Calculated properties

[PBEsol] SrAgScS3 in Cmcm: atomic volume = 20.6 Å3/atom
[PBEsol] LaAu2Al2 in P4/nmm: resistivity ρ at 300 K = 29.1 micro-ohm cm
[r²SCAN+rVV10] AgGa4 in P4/mmm: magnetization M = 0.00 μB per atom
[r2SCAN] VNi2Ir in Pmmn: spin polarization of the current (negative for minority spin) = 27 %, minimum directional plasma frequency = 1.75 eV, maximum plasma frequency over all directions = 2.97 eV, ρλ product = 17.7 10⁻¹⁶ Ω m², ρ × λ (best axis) = 13.8 10⁻¹⁶ Ω m², highest ρλ among the transport axes = 35.4 10⁻¹⁶ Ω m²